At the transition-state theory on optB88-vdW//r2SCAN+rVV10 level, the reaction O-H* + MoCl5 → O-MoCl4* + HCl at a full inhibitor layer of 1,2,4-triazole (bound by triazole + OH* → C2H2N3* + H2O; 3.4 per nm²) on amorphous SiO2 surface with an OH density of 4.1 nm⁻² (1.45 nm² cell, gas at 10 Pa) (remark: not checked against measurements; one patch of a glass that a learned potential made; the slab has a lower form; with estimated vibrations) shows a log10 of the site-normalized net reaction rate in s⁻¹ at 250 °C, with competing channels neglected of -19.4, a log10 of the site-normalized net reaction rate in s⁻¹ at 400 °C, with competing channels neglected of -15.0 and a log10 of the site-normalized net reaction rate in s⁻¹ at 550 °C, with competing channels neglected of -12.3.